DFT results

PBEsol run on Al2PTaO8 (Cmmm) finished: computed band gap = 1.38 eV